{"compound": "rhombohedral antimony tritelluride", "system": "point defect Co_Sb", "method": "DFT-HSE06", "closest cobalt–tellurium distance, charge state -1 [Å]": 2.76, "off-center displacement of Co (charge state -1) [Å]": 0.12, "closest cobalt–tellurium distance, charge state -2 [Å]": 2.73, "off-center displacement of Co (charge state -2) [Å]": 0.05}